Calculations on FeSn3O3N (Imm2) with r²SCAN+rVV10 yield a largest atomic moment of 2.91 μB, a magnetisation of 0.00 T and a lead of parallel spins over the best other order of -4 meV per magnetic atom.

Calculations on TaMnFe4 (F-43m) with r²SCAN yield a largest atomic moment of 3.61 μB, a magnetisation of 1.78 T, a size of the spin polarisation at Fermi level of 3 % and a lead of parallel spins over the best other order of 163.4 meV per magnetic atom.

Calculations on monoclinic Eu<sub>2</sub>P<sub>2</sub>O<sub>7</sub> (#12) with r²SCAN+rVV10 yield a largest atomic moment of 6.74 μB, a magnetisation of 1.02 T and a lead of parallel spins over the best other order of 1 meV per magnetic atom.

Calculations on hexagonal Sr<sub>3</sub>CoN<sub>3</sub> (#176) with GGA-PBEsol (remark: the magnetic order is undecided) yield a largest atomic moment of 0.68 μB, a magnetisation of 0.12 T, a size of the spin polarisation at Fermi level of 57 % and a lead of parallel spins over the best other order of 3 meV per magnetic atom.